Simulation summary

When C in place of Si at the coincident-lattice interface between the Si-terminated (111) face of NiSi<sub>2</sub> and the N-terminated (111) face of TiN (0.88 nm² of interface per solute atom, surface cell ratio 7:12, relative rotation 10.9°, residual TiN strain -2.8% / -2.8%) is calculated with GGA-PBEsol (remark: not checked against measurements; an idealized interface, with no sites tried inside the TiN; the solute relaxes over 1 Å off that site), the segregation energy from its most stable form, off the lattice sites beside an empty Si site, in bulk NiSi2 (negative if bound) (most stable site) is -1.52 eV.